| crystal | symmetry | method | remark | energy of mixing from Nb2TaW6 and Nb2TaMo6 in the C2/m structure [meV/atom] |
|---|---|---|---|---|
| monoclinic Nb2TaMo3W3 | Cm, no. 8 | HSE | doubtful: it includes the strain energy of another functional's geometry | -3.756 |
| monoclinic Nb2TaMo2W4 | C2/m, no. 12 | HSE | doubtful: it includes the strain energy of another functional's geometry | -1.069 |